Crystal  Functional  Result
gas-phase reaction Sn(allyl)2 → Sn(allyl) + allyl  PBE0-D3(BJ)  shortest Sn-C distance to the leaving group in the reactant geometry 2.254 Å; longest Sn-C(leaving ligand) distance in the reactant geometry 4.102 Å; summed Wiberg-Mayer bond order to the departing ligand 0.81; relaxed stretching force constant of the bond being broken 137 N/m; Bader charge of the leaving ligand in the reactant -0.45 e; electronic dissociation energy to frozen fragments 239 kJ/mol
gas-phase reaction Sn(C5Me5)2 → Sn(C5Me5) + C5Me5  PBE0-D3(BJ)  shortest Sn-C distance to the leaving group in the reactant geometry 2.580 Å; longest Sn-C(leaving ligand) distance in the reactant geometry 2.801 Å; summed Wiberg-Mayer bond order to the departing ligand 0.96; Bader charge of the leaving ligand in the reactant -0.48 e; electronic dissociation energy to frozen fragments 281 kJ/mol